Within r2SCAN + Landauer transport, C at the Σ9 (114)[1-10] symmetric tilt grain boundary in fcc Rh (interstitial, 0.82 solute atoms per nm²) (remark: this method missed its lab check on pure metals' clean boundaries; may not be converged) is found to have a ΔγGB (specific resistance change from the clean GB) of 0.023 fΩ m², a RA of 0.433 fΩ m², a mean reflection coefficient for electrons of 50.7 % and a Landauer–Büttiker conductance per unit area of 1.171 ×10¹⁵ S/m².
A palladium interstitial in GaAl7N8 [Cm] (an ordered alloy) was studied in G0W0@r2SCAN + r2SCAN relaxation energies (remark: a lower state may be missing; less sure for a partly filled d or f shell; the host's gap may be too narrow; not converged with the cell's size; not checked against measurements), where its trap level Et − Ev (-/2-) equals 5.18 eV.
Within GGA-PBEsol, co-substituted antipolar Pbca-Hf0.5Zr0.5O2 with La at a cation fraction of 6.25% and H at an anion fraction of 3.12% (stress-free, one quasi-random Hf15Zr15La2O62H2 cell) (remark: not checked against measurements) is found to have a shortest axis of the pseudocubic unit cell of 5.039 angstrom, a second-longest pseudocubic lattice parameter of 5.094 angstrom and a largest pseudocubic lattice parameter of 5.254 angstrom.
XeF2 adsorbate on a bare β-Si3N4(0001) slab (coverage 0.67 per nm², reacted: split into Xe (on Si) and 2 × F (on Si), 2 Xe-F bonds opened) was studied in r2SCAN+rVV10 (remark: the surface is metastable, as it has a lower form), where its total Bader charge of the atoms originally in the adsorbate equals -1.63 e, its E_vac(after adsorption) − E_vac(before adsorption) equals -0.09 eV and its adsorbate spin magnetic moment from Hirshfeld partitioning (absolute value) equals 0.00 Bohr magnetons.
Within DD-RSH-CAM, a gold interstitial in YAG (Y3Al5O12) [Ia-3d] is found to have a r_min(Au–O), charge state q = +5 of 1.91 angstrom, a r_min(Au–O), charge state q = +4 of 1.91 angstrom, a r_min(Au–O), charge state q = +3 of 1.88 angstrom, a r_min(Au–O), charge state q = +1 of 1.96 angstrom and a r_min(Au–O), charge state q = -1 of 2.35 angstrom.
Within DD-PBE0 on HSE06 geometries, Te on Si's site next to interstitial O in diamond cubic Si [Fd-3m] (charge +1, spin 1/2, about Cs symmetry, nucleus: Te with 4 Si at 2.58 to 2.68 Å, part of the defect, 2.68 Å from the atom with the most spin) (remark: probably depends on the cell's size) is found to have a net unpaired spin inside the atomic Voronoi polyhedron of 0.022 electrons.
Within r2SCAN+rVV10, the band of the bend of OH bonded to Si (mixed with the Si-O stretch of OH bonded to Si; motion of the slab's own bonds; 2 modes per cell) at the reacting site before the step O-H* + SiMe3(NC4H8) → O-SiMe2(NC4H8)* + CH4 on (101)-oriented alpha-cristobalite SiO2 with 4.9 Q3 Si-OH surface sites per nm² (1.6 nm² cell) is found to have a portion of the band attributable to the stated motion of 62 %.
the reaction Al(CH3CH(CH2)CH3)3I* + Cu* → Al(CH3CH(CH2)CH3)2I* + Cu(CH3CH(CH2)CH3)* on Al/Cu-terminated θ-CuAl2(101) was studied in optB88-vdW//rev-vdW-DF2 (remark: this method puts whole depositions too far uphill; a bond is so stretched that an adsorbate may be little more than its pieces), where its reaction energy E_rxn, non-interacting separate adsorbates equals -0.20 eV.
A Ga atom (bonded to 4 O at 1.80 to 1.92 Å) in amorphous GaZnO_x (Ga/Zn = 2/1) (defect-free, quenched sample 6) was studied in r2SCAN with semicore states (remark: such values missed their lab check; a learned potential made the glass), where its NQCC C_Q for Ga-71 equals -25.3 MHz.
CH3NCH2 adspecies on the Si termination of Mo5Si3(110) was studied in rev-vdW-DF2, where its ΔE_ZPE,ads equals 0.08 eV, its total net Bader charge summed over the adsorbate atoms equals -1.04 e, its ΔWF on adsorption, 1.01 nm² per adsorbate equals -0.43 eV and its wavenumber of the stiffest harmonic adsorbate mode equals 3008 cm-1.
Within PBE0-D3(BJ)/SMD//B3LYP-D4, Al–N bond cleavage in AlF2(H2O)-NHAl(OH)2(H2O) (a cluster model of AlN) by HCl in aqueous solution (3 further explicit waters, etchant at 1 mol/L, its parts already together, a path on which the metal first binds the new group) (remark: this method missed its lab check; includes the metal's uptake of water; the metal may hold too few waters; forms with a further bridge, which can be much lower, were left out) is found to have a ΔGRC relative to isolated reactants (T = 25 °C) of -31.9 kJ/mol, a Gibbs free energy difference ΔG at 25 °C of transition state 1 (Al-Cl formation accompanied by H transfer) with respect to the sum of the isolated reactants of 9.7 kJ/mol, a relative Gibbs energy ΔG of the intermediate (bond uncleaved, incoming non-water group bound to the metal, 25 °C, separated reactants as zero) of -12.1 kJ/mol, a ΔG of TS2 vs. separated reactants (Al–N cleavage, 25 °C) of 31.6 kJ/mol and a Gibbs energy ΔG of the post-reactive complex relative to the reactants at infinite separation (25 °C) of -62.0 kJ/mol.
Within r2SCAN on HSE06 geometries, the carbon-gallium pair (C_O–Ga_Zr) in baddeleyite (ZrO2) (charge +2, spin 1/2, on the O site with 3 Zr at a mean 2.09 Å, about C1 symmetry, nucleus: Ga with 1 C at 1.90 Å and 4 O at 1.93 to 2.04 Å, part of the defect, 1.9 Å from the atom with the most spin) (remark: the isotropic part lacks core polarization; in a test radical the isotropic part was over 25% off the all-electron value) is found to have a gallium-69 contact hyperfine constant of 303 MHz and an axial hyperfine coupling constant b of ⁶⁹Ga (with A∥ = a + 2b) of 14.8 MHz.
An O atom (bonded to 1 In and 2 Ga; 2.86 Å from the defect) at an O vacancy holding one H (charge +1; as H on metal; the missing O was bonded to 2 In and 1 Ga; nearest metals Ga at 1.9 Å, In at 2.1 Å, In at 2.7 Å, In at 3.3 Å and In at 3.5 Å) in amorphous InGaO_x (In/Ga = 2/1) was studied in LAK on r2SCAN geometries (remark: such values missed their lab check; a learned potential made the glass), where its ¹⁷O C_Q equals 4.61 MHz.
the ligand redistribution HfH3(CH3O)(g) + BH3(g) → HfH4(g) + BH2OCH3(g) was studied in CCSD(T)//ωB97X-D3(BJ) (remark: not checked against measurements), where its enthalpy change from reactants to products at 298 K equals 78.1 kJ/mol.
Within LC-ωPBE-D3(BJ)/SMD//B3LYP-D4, the Al-N bond-breaking step in wet etching of AlN (modeled by the Al(OH)2(H2O)-NHAl(OH)2(H2O) cluster) by liquid water (3 further explicit waters, in pure water, hydrolysis) (remark: this method missed its lab check; includes the metal's uptake of water; the metal may hold too few waters; forms with a further bridge, which can be much lower, were left out) is found to have a ΔGTS relative to the free reactants for Al–N bond scission at 25 °C of 48.2 kJ/mol.
Within DD-PBE0 on HSE06 geometries, a gold atom occupying a silicon lattice site in β-SiC (3C polytype, charge -1, spin 1, about C3v symmetry, nucleus: Si with 4 C at 1.82 to 1.90 Å, 3.06 Å from the atom with the most spin, mean of 3 alike) (remark: the ground state is unsure; the isotropic part lacks core polarization) is found to have an isotropic hyperfine constant a(²⁹Si) of -5.84 MHz and an anisotropic part b of the silicon-29 hyperfine interaction (where A∥ = a + 2b) of -0.49 MHz.
Si on C's site near the interface of nitrided SiO2 on the polar faces of 4H-SiC (0.7 Å into the 4H-SiC from interface 1, the Si face, (0001), of 4H-SiC against nitrided SiO2, at a site bonded to 4 Si) was studied in HSE (remark: one site in one model; one charge is only metastable; includes a wider rearrangement of the stack; its rebonding leaves an atom further out short of a bond; this method missed its lab check; includes rebonding), where its Franck–Condon level for +3 → +2 above the valence band top of 4H-SiC equals 1.34 eV, its reorganisation energy released in charge state +2 after vertical charge transition from +3 equals 1.98 eV and its ΔQ between the relaxed geometries of charge states +3 and +2 equals 24.2 amu^½ Å.
An O atom (bonded to 2 Ga and 1 Zn; 2.98 Å from the defect) at an O vacancy with one H 4.0 Å away (charge -1; as H on metal; the missing O was bonded to 1 Ga and 2 Zn; the metals nearest to the vacant site are Zn at 1.4 Å, Zn at 1.7 Å, Ga at 2.1 Å, Ga at 3.1 Å and Zn at 3.2 Å) in amorphous GaZnO_x (Ga/Zn = 1/2) was studied in HSE06 on r2SCAN geometries (remark: such values missed their lab check; a learned potential made the glass; metals trap two of the electrons, and in HSE06 such forms are almost never as stable as charge +1), where its ¹⁷O C_Q equals 5.10 MHz.
the gas-phase protolysis GeCl2F2 + HF → GeClF3 + HCl was studied in CCSD(T)//ωB97X-D3(BJ), where its enthalpy change from reactants to products at 298 K equals 4.1 kJ/mol.
(Sc, V) co-doped monoclinic HfO2 (P21/c) with 3.12% Sc and 3.12% V on the cation sites (stress-free, one quasi-random Hf30ScVO64 cell) was studied in r2SCAN+rVV10, where its average Born effective charge of Sc equals 3.99 e, its average Born effective charge of Hf equals 5.17 e, its average Born effective charge of V equals 5.37 e and its average Born effective charge of O equals -2.57 e.
a rutile (100) TiO2/HfO2 SL (7 and 1 cation planes in turn, stress-free, space group P2/m, the ideal rutile cell's axes, single domain at 0 K and fixed strain) was studied in r2SCAN+rVV10 with PBEsol's Born charges and ε∞ (remark: this method missed its lab check; the rutile cell can't hold a distortion that may lower it; functionals disagree on whether it's polar; undoped rutile TiO2 comes out much too soft), where its dielectric constant perpendicular to the layers from a finite difference between ±1 MV/cm equals 132, its ΔP⊥ at an out-of-plane field of 1 MV/cm equals 11.58 μC/cm² and its energy storage density at 1 MV/cm perpendicular to the layers equals 5.58 J/cm³.
Within harmonic transition-state theory on optB88-vdW//rev-vdW-DF2, the reaction SiH2I2* → SiHI2* + H* on Si-terminated PtSi(011) (axes b < a < c) precovered with 17.7 Pt per nm² (1.58 nm² cell) (remark: the same calculation in rev-vdW-DF2 missed its lab check on clean surfaces' barriers; an adsorbed state may be short-lived; it may split as it lands; the saddle is mainly another motion than the bond's breaking) is found to have a decadic logarithm of the forward rate coefficient in s⁻¹ at 200 °C of 12.1, a decadic logarithm of the forward rate coefficient in s⁻¹ at 300 °C of 12.2 and a decadic logarithm of the forward rate coefficient in s⁻¹ at 400 °C of 12.2.
Within DFT-LDA, a stack of 6 MoS2 monolayers in AbA BcB AbA CaC AbA BcB order (sites lettered from the bottom, anions in capitals) (remark: not checked against measurements) is found to have an atom-averaged electrostatic potential of layer 2 minus that of layer 1 (counting from the bottom) of -66.6 mV, an atom-averaged electrostatic potential of layer 3 minus that of layer 2 (counting from the bottom) of 79.8 mV, an atom-averaged electrostatic potential of layer 4 minus that of layer 3 (counting from the bottom) of 80.8 mV, an atom-averaged electrostatic potential of layer 5 minus that of layer 4 (counting from the bottom) of -80.9 mV and an atom-averaged electrostatic potential of layer 6 minus that of layer 5 (counting from the bottom) of -96.6 mV.
the aqueous cleavage of the Si-N bond of Si(NH2)2(OH)-NHSiH3 (a cluster model of silicon nitride) by HF2⁻ (6 further explicit waters, etchant at 1 mol/L, associative path) was studied in ωB97M-V/C-PCM//B3LYP-D4 (remark: this method missed its lab check), where its ΔGRC relative to isolated reactants (T = 25 °C) equals 20.4 kJ/mol, its first transition-state free energy referenced to the reactants at infinite separation (silicon–fluorine bond formation, 25 °C) equals 37.8 kJ/mol, its G(first intermediate, adduct) − G(separated reactants) at 25 °C equals -26.4 kJ/mol, its Gibbs energy ΔG at 25 °C of transition state 2 (3 hydrogen transfers) referenced to infinitely separated reactants equals 50.2 kJ/mol, its second-intermediate free energy referenced to the free reactants (adduct, 25 °C) equals 31.1 kJ/mol and its ΔG‡ for Si-N bond cleavage via TS3 measured from the separated reactants at 25 °C equals 31.3 kJ/mol.
Within ωB97X-D3(BJ), gaseous AsMe2(SiMe3)⁺ (doublet, cation of: dimethyl(trimethylsilyl)arsine) is found to have a Hirshfeld charge on As of 0.38 e, a Hirshfeld charge per methyl ligand of 0.11 e, a sum of Hirshfeld atomic charges over the trimethylsilyl ligand of 0.40 e, a Hirshfeld Nα − Nβ for the As atom of 0.74, a Hirshfeld spin population ρ_spin of each coordinated methyl group of 0.07 and a Hirshfeld spin density on the TMS ligand of 0.12.
Within rev-vdW-DF2, Co(CH2CHCH2)(CO)3* → Co(CH2CHCH2)(CO)2* + CO* over CoSi(100) terminated by Co and Si, Cl precoverage 6.4 nm⁻² (1.56 nm² cell) (remark: the barrier may be too high, as the path starts above the reactants' lowest state; the saddle has no imaginary mode on a rigid slab; the surface itself rearranges; the layer rearranges into a higher form than its reference, and a lower one may exist) is found to have a d(Co–C) at the transition state for the bond being cleaved of 3.34 angstrom, a total net Bader charge of the adsorbed species in the TS geometry of -0.68 e and a ZPVE correction to the forward barrier height of -0.02 eV.
The barium-vacancy pair (Ba_Hf–Vac_O) in m-HfO2 (charge +1, spin 1/2, on the O site with 3 Hf at a mean 2.08 Å, about C1 symmetry, nucleus: Hf with 7 O at 2.05 to 2.19 Å, 2.07 Å from the atom with the most spin) was studied in DD-PBE0 on HSE06 geometries (remark: this charge is never the stable one), where its net unpaired spin inside the atomic Voronoi polyhedron equals -0.020 electrons.
the aqueous [Sn(C6H5O7)(OH)3]²⁻ ion (octahedral, singlet, ligand bound by 1 alcohol O and 2 carboxyl O, protonated at carboxyl O; ligand, in any protonation state: citrate) was studied in B3LYP-D4/C-PCM with no outer waters, where its oxygen–hydrogen bond length for the most positive hydrogen equals 1.023 angstrom, its zero-point energy equals 409.5 kJ/mol and its ligancy of Sn equals 6.
a bilayer of α-In2Se3-type Ga2Te3 (fourfold side down) sliding from AbBcA BcCaB to AbBcA CaAbC stacking (sites lettered from the bottom, anions in capitals) was studied in r2SCAN+rVV10 (remark: not checked against measurements; rough, as the gap is nearly or fully closed; a layer's own planes slip at some shifts, so it may keep its form only by symmetry), where its change in the electrostatic potential discontinuity, top-side minus bottom-side vacuum equals 39.8 mV, its switchable out-of-plane polarization P_2D (half the absolute change in dipole per area) equals 0.176 pC/m and its interlayer binding energy (in AbBcA BcCaB stacking) equals 17.39 meV/Å².
zinc and silicon co-doped zinc blende Al0.67Sc0.33N, 4.17 at.% Zn and 4.17 at.% Si on the cation sublattice (stress-free, one quasi-random Al28Sc16Si2Zn2N48 cell) was studied in HSE06 on r2SCAN+rVV10 geometries (remark: not checked against measurements), where its valence band edge relative to the wurtzite VBM, with levels aligned at the anions equals 0.29 eV and its conduction band minimum relative to that of the wurtzite phase, anion-aligned equals -0.59 eV.
An In atom (bonded to 5 O; to 4 O without the defect; 3.84 Å from the defect) at interstitial H (charge -1; as a hydroxyl; nearest metals Zn at 2.5 Å, Zn at 2.5 Å, Zn at 2.7 Å, Ga at 2.8 Å and In at 3.1 Å) in a-InGaZnO (In:Ga:Zn = 1:1:2) was studied in LAK on r2SCAN geometries (remark: such values missed their lab check, which had only other elements; a learned potential made the glass; it may ionize in a larger cell; metals trap two of the electrons, and in HSE06 such forms are almost never as stable as charge +1; includes a lasting rearrangement of the glass), where its ¹¹⁵In quadrupole coupling C_Q (eQV_zz/h) equals -380 MHz.
Within optB88-vdW//rev-vdW-DF2, HfCp2(NH) adsorbed on Hf/N-terminated HfN(100) (remark: the same calculation in rev-vdW-DF2 missed its lab check; an adsorbate's ring lies on the surface, and has nearly left its metal) is found to have a formation energy taking Hf(s), CH4(g), NH3(g) and H2(g) as the reference states of 6.86 eV.